Simulation summary

Calculations on VGaCo2 (No. 123) with DFT (PBEsol) yield a lowest optical phonon frequency at Γ (imaginary shown as negative) of 121.4 1/cm.